DFT results

1. Na3CuFe2O6 (space group P-3m1): HSE06 Heyd–Scuseria–Ernzerhof (HSE06) energy gap Eg 1.92 eV
2. MgSO3·5H2O (space group P1): r2SCAN+rVV10 theoretical band gap 5.07 eV
3. Ca2Ge (space group Fm-3m), temperature: 900, doping: 20: r2SCAN's bands with HSE06's correction to the gap (with spin-orbit coupling) theoretical Eg with SOC (negative values indicate band overlap) 1.01 eV
4. CaCo4As3 (space group P4/mmm): PBE atomic volume 15.3 Å^3/atom